Calculated properties

zinc-blende GaAs (F-43m), vacancy of Ga, charge -2, spin 1/2, about C3v symmetry, nucleus: As with 4 Ga at 2.45 to 2.48 Å, 4.03 Å from the atom with the most spin, mean of 3 alike | r2SCAN on HSE06 geometries (remark: sensitive to the k-mesh) | CQ(⁷⁵As) 8.10 MHz | net unpaired spin inside the atomic Voronoi polyhedron 0.043 electrons